crystal; symmetry; case; functional; donor level below the CBM [eV]; ionization energy of the deepest defect level, measured from the nearer band edge [eV]
titanium sulfide TiS2; R-3m, rhombohedral; O_i; r2SCAN+rVV10, against HSE06's band edges; 0.43; 0.22